First-principles data

Ga3InS2Se2 (P3m1, #156), +3% (0001) biaxial strain, out-of-plane dimension fixed
functional: DFT (LDA)
electron effective mass: 0.09 m_e

orthorhombic beryllium silicon nitride (Pna2_1, #33)
functional: DFT (r2SCAN)
orientationally averaged effective hole mass (harmonic average): 0.818 m_e